Simulation summary

[ωB97M-V//PBE0-D3(BJ)] the gas-phase reaction SiH3(CH2tBu) → SiH2 + neopentane: reaction enthalpy change, ΔH_rxn (298 K) = 213.4 kJ/mol, reaction Gibbs energy, Δ_rG, at T = 298 K and p = 1 bar = 173 kJ/mol, reaction Gibbs energy, Δ_rG, at T = 500 K and p = 1 bar = 144 kJ/mol, reaction Gibbs energy, Δ_rG, at T = 700 K and p = 1 bar = 116 kJ/mol
[PBE0-D3(BJ)//ωB97X-D3(BJ)] bimolecular gas-phase exchange MoCl₄ + SiH(CH₃)₃ → MoHCl₃ + SiCl(CH₃)₃ (remark: not checked against measurements): enthalpy change from reactants to products at 298 K = -7.5 kJ/mol
[PBE0-D3(BJ)] gas-phase reaction Sr(OtBu)2 → Sr(OH)(OtBu) + Me2C=CH2 (remark: not checked against measurements): reaction enthalpy change, ΔH_rxn (298 K) = 69.5 kJ/mol, ΔS_rxn at 298 K and 1 bar = 178 J/(mol K)
[PW6B95-D3(BJ)//ωB97X-D3(BJ)] gas-phase ligand exchange WH2Cp2 + Al(CH3)2Cl → WHCp2Cl + AlH(CH3)2 (remark: not checked against measurements): enthalpy change from reactants to products at 298 K = 102.9 kJ/mol
[ωB97M-V//ωB97X-D3(BJ)] the gas-phase reaction Si(CH3)2(N(CH3)2)2 + HOSiH2OSiH2OH → Si(CH3)2(N(CH3)2)(OSiH2OSiH2OH) + HN(CH3)2, second reactant: a molecular model of a pair of neighbouring silanols; surface modeled: silica (remark: not checked against measurements): enthalpy change from reactants to products at 298 K = -93.1 kJ/mol, reaction Gibbs energy Δ_rG at 100 °C and 1 bar = -81.9 kJ/mol, reaction Gibbs energy Δ_rG at 200 °C and 1 bar = -78.9 kJ/mol, reaction Gibbs energy Δ_rG at 300 °C and 1 bar = -75.7 kJ/mol, reaction Gibbs energy Δ_rG at 400 °C and 1 bar = -72.5 kJ/mol
[rev-vdW-DF2//PBE0-D3(BJ)] gas-phase reaction Al(N(CH3)2)2(CH3O) → Al(N(CH3)2)(CH3O) + N(CH3)2 (remark: not checked against measurements): molar enthalpy of reaction at 298 K = 350.2 kJ/mol
[PW6B95-D3(BJ)//ωB97X-D3(BJ)] the gas-phase abstraction Ru(dmbd)(CO)3 + CH3 → Ru(CH3C(CH2)C(CH2)CH2)(CO)3 + CH4, dmbd: 2,3-dimethylbutadiene (remark: the same calculation in ωB97M-V missed its lab check on transition metals' reaction enthalpies): enthalpy change from reactants to products at 298 K = -56.8 kJ/mol
[ωB97M-V//ωB97X-D3(BJ)] bimolecular gas-phase exchange Ni(CH₂CHCH₂)₂ + Si₂H₆ → NiH(CH₂CHCH₂) + CH₂CHCH₂SiH₂SiH₃ (remark: not checked against measurements): enthalpy change from reactants to products at 298 K = 132.6 kJ/mol, reaction Gibbs energy Δ_rG at 100 °C and 1 bar = 115.0 kJ/mol, reaction Gibbs energy Δ_rG at 200 °C and 1 bar = 110.8 kJ/mol, reaction Gibbs energy Δ_rG at 300 °C and 1 bar = 106.8 kJ/mol, reaction Gibbs energy Δ_rG at 400 °C and 1 bar = 102.8 kJ/mol